Simulation summary

- RhNi9Fe2 (space group P4/mmm): r2SCAN meta-GGA formation energy from the elements -0.07 eV per atom
- Sn2Pt4La (space group I4/mcm): r2SCAN meta-GGA partial DOS of La 5d states at E_F per eV and La atom 0.37, partial DOS of La 4f states at E_F per eV and La atom 0.050, partial DOS of Pt 5d states at E_F per eV and Pt atom 0.21, partial DOS of Sn 5s states at E_F per eV and Sn atom 0.062, partial DOS of Sn 5p states at E_F per eV and Sn atom 0.30
- Ti2AlSn (space group I-4m2): r2SCAN meta-GGA L* value 76, CIELAB red-green coordinate a* 0.00, yellowness (b*) 4, CIELAB chroma 4
- Sc4C2Sb (space group Cmcm): r2SCAN meta-GGA normalized first moment of the occupied Sb 5p projected density of states about E_F -3.18 eV